First-principles data

[r²SCAN+rVV10] pristine copper (111) substrate, surface Cu atom (bonded to 9 Cu, and to C of the adsorbate; level with the adsorbate-free surface's top heavy atom; one of 3 alike) beside the adsorbed product of the step Ni(CO)4 → Ni(CO)3* + CO*, adsorbate coverage of 1.14 per nm² (remark: the product may have lower forms): minimum bond distance r_min(Cu–Cu) = 2.49 Å, maximum Cu–Cu bond length = 2.55 Å, bond length between surface Cu and adsorbate C = 2.03 Å